First-principles data

compound	space group	system	functional	remark	result
SnBi5S5	#12	-	r2SCAN	-	formation energy -0.13 eV atom⁻¹
Al5InPSb5	#156	-	PBEsol	without LO-TO splitting	maximum zone-center phonon frequency (no LO-TO splitting) 414 cm^-1
Pd3Ba2O5	#65	external pressure of 20 GPa	LAK	-	electronic density of states near the Fermi level (within about 0.2 eV) 0.422 states/eV per atom
W8Ni	#139	-	EAM (force field)	-	bulk elastic modulus 269 GPa
C12H10I2CdN2O4	#2	-	rVV10	-	hole effective mass m_h* harmonically averaged over directions 0.740 m₀; G_Hill 5.61 GPa; E_Hill 14.78 GPa; ν_H 0.317
ZnMn2Hf2	#71	-	SevenNet-l3i5 (machine-learned potential)	doubtful: it relaxed to a cell whose proportions differ from the given one's by over 8%	bulk elastic modulus 170 GPa
BaMgAg2V2O8	P-3	+0.8% uniaxial strain along [0001]	SCAN	-	calculated E_gap 3.12 eV
AlNaAs	#12	-	PET-MAD-S 1.6 (machine-learned potential)	-	lowest Γ-point phonon frequency excluding acoustic modes (imaginary reported as negative) 73.42 cm^-1
Nb2CSe2	#166	-	optB88-vdW	-	calculated E_gap 0.00 eV
PtHfS3Te	#156	+4.5% axial strain along [0001] at fixed cross-section	HSE12s	-	calculated minimum vertical band gap 1.665 eV; median of the optical transition energies 3.729 eV
BiGdSO2	#8	-	SOGGA11	-	magnetization M 1.40 μ_B/atom
Pt2SiSn	Fdd2	-	SOGGA	-	electronic density of states near the Fermi level (within about 0.4 eV) 0.383 states/eV per atom
Rh2NiCuAl4	Amm2	at 5 GPa	HSE06	-	calculated E_gap 0.00 eV
FeMoO4Cl	P4/nmm	-	r²SCAN+rVV10	-	bulk elastic modulus 42 GPa
NbAlPb2O6	#225	using the Ba2AlNbO6 cell parameters	r2SCAN	doubtful	electron effective mass 0.68 m₀
MgCdZn2S4	I-42m	+2.25% biaxial strain in the (001) plane	r2SCAN	-	calculated E_gap 2.50 eV
Na3KI4	#65	-	HSE06	-	formation energy -1.50 eV atom⁻¹
SnGaLa	#191	-	PBEsol	-	reflectance (589 nm) 59.72 %; optical constant n at 589 nm 3.080; extinction coefficient at 589 nm 3.733; optical constant n at 193 nm 0.773; extinction coefficient at 193 nm 2.322
YInS2	#67	-	PET-MAD-S 1.6 (machine-learned potential)	-	lowest Γ-point phonon frequency excluding acoustic modes (imaginary reported as negative) -44.97 cm^-1
Zn3Mg3Ni4Sr2	#191	-	OFR2	-	volume 18.0 Å³/atom
PtRh6Mg	#12	external pressure of 2.5 GPa	r2SCAN	-	electronic density of states near the Fermi level (within about 0.2 eV) 1.098 states/eV per atom
Al4IrRh3	#123	-	r2SCAN	-	volume 13.3 Å³/atom
Ga2Al4P5As	P3m1	-4.5% biaxial strain in the (0001) plane	r2SCAN	-	volume 19.4 Å³/atom
Co3Ni2	P4/mmm	-	MEAM (force field)	-	lowest Γ-point phonon frequency excluding acoustic modes (imaginary reported as negative) 67.29 cm^-1